DFT results

According to DFT-PBEsol, orthorhombic Zr2Ti3VO2 (space group Imm2) has a bulk modulus B of 163 GPa.